compound; system; theory; remark; result
cyclo[CH(SiCl3)CHCHCHCH] adsorbed on Ni/Si-terminated NiSi(010) (axes b < a < c); -; RPBE//rev-vdW-DF2; the same calculation in rev-vdW-DF2 missed its lab check; "E_ads (negative if bound) -0.78 eV; formation energy relative to HCl(g), SiH₄(g), CH₄(g) and H₂(g) 3.74 eV"
MeOH adsorbed on α-cristobalite SiO2(101) with 4.9 single silanols per nm²; molecular adsorption, coverage 0.61 nm⁻²; HSE06-D3//r2SCAN+rVV10; the same calculation in r2SCAN+rVV10 missed its lab check; adsorption energy E_ads (negative = exothermic) -0.80 eV